When orthorhombic LuHfNO<sub>2</sub> (space group Imma) is calculated with HSE06, the calculated band gap is 1.8 eV.
We ran LDA+SOC on orthorhombic Ti<sub>3</sub>In<sub>5</sub> (space group Pmmm) and found that its calculated band gap is 0.0 eV.
When orthorhombic LuGeNO<sub>2</sub> (space group Imma) is calculated with PBEsol, the calculated band gap is 1.6 eV.
When orthorhombic IrCuAl<sub>2</sub> (space group Cmme) (ε_[010] = -2.4%, uniaxial) is calculated with HSEsol, the calculated band gap is 0.0 eV.
We ran r²SCAN on orthorhombic YO<sub>3</sub> (space group Cmcm) (with the lattice vectors of LaO<sub>3</sub>) and found that its calculated band gap is 0.0 eV.
We ran PBEsol+DMFT on rhombohedral V<sub>6</sub>C<sub>3</sub>B (space group R3) and found that its calculated band gap is 0.0 eV.
We ran HSE06+D3 on monoclinic C<sub>2</sub>H<sub>6</sub>Zn (space group P2<sub>1</sub>/c) (under 2 GPa pressure) and found that its calculated band gap is 5.4 eV.
We ran HSE06 on orthorhombic Ga<sub>2</sub>BAs<sub>3</sub> (space group Cmc2<sub>1</sub>) and found that its calculated band gap is 1.1 eV.
We ran DD-RSH-CAM on lithium niobate-type MgTiO<sub>3</sub> (+2% isotropic strain within the (0001) plane) and found that its calculated band gap is 6.6 eV. When unstrained MgTiO3 (R-3) is measured, the band gap is 3.7 eV (298 K).
When CoPdNi2Si4 (space group Pm) (+3% biaxial strain in the (001) plane) is calculated with LAK, the calculated band gap is 0.0 eV.
When rhombohedral Nb<sub>5</sub>CN<sub>4</sub> (space group R-3m) (under 15 GPa pressure) is calculated with r²SCAN, the calculated band gap is 0.0 eV.
When tetragonal TaPd (space group P4/nmm) (+1.5% isotropic strain within the (001) plane) is calculated with HSE06, the calculated band gap is 0.0 eV.
We ran RS-DDH on triclinic C<sub>23</sub>H<sub>12</sub>F<sub>3</sub>NO<sub>6</sub>S<sub>4</sub> (space group P-1) and found that its calculated band gap is 2.7 eV.
We ran r²SCAN on orthorhombic Fe<sub>14</sub>CoPb (space group Cmmm) and found that its calculated band gap is 0.0 eV.
We ran B3LYP on cubic Ge<sub>3</sub>P<sub>4</sub> (space group P-43m) and found that its calculated band gap is 1.4 eV.
We ran HSE06 on tetragonal LaFeSi (space group P4/nmm) (under biaxial strain of +3% in the (100) plane, other dimensions fixed) and found that its calculated band gap is 0.0 eV.
When BeZnHg3Te5 (space group Pm, monoclinic) (-3% biaxial strain in the (001) plane) is calculated with GW (G0W0 from r2SCAN), the calculated band gap is 0.7 eV.
We ran HSE06 on rhombohedral SrZnSi<sub>2</sub>O<sub>6</sub> (space group R-3) and found that its calculated band gap is 5.4 eV.
We ran HSE06 on KRb5Ag2Br4 (space group C2/m) (-1.5% uniaxial strain along [100]) and found that its calculated band gap is 2.3 eV.
We ran r²SCAN on scheelite-type HfGeO<sub>4</sub> (strained +6.75% in shear between [110] and [001]) and found that its calculated band gap is 4.9 eV.
When tetragonal BaSrZrTaO<sub>6</sub> (space group I-4m2) is calculated with r²SCAN, the calculated band gap is 0.0 eV.
We ran HSE06 on tetragonal SiGe<sub>9</sub> (space group I-4m2) and found that its calculated band gap is 0.9 eV.
We ran r²SCAN on KNiO6I (space group P312) and found that its calculated band gap is 1.7 eV.
We ran M06-2X on orthorhombic ZnGeN<sub>2</sub> and found that its calculated band gap is 6.8 eV. When it is measured, the band gap is 3.3 eV (orthorhombic, direct).